With PET-OMat-S (machine-learned potential), we obtain for Fe2CoNiB2 in Fmm2 (+2.25% biaxial strain in the (001) plane, other dimensions held) an energy relative to the unstrained cell of 13.82 meV/atom and a mean in-plane stress, positive in tension of 10.45 GPa.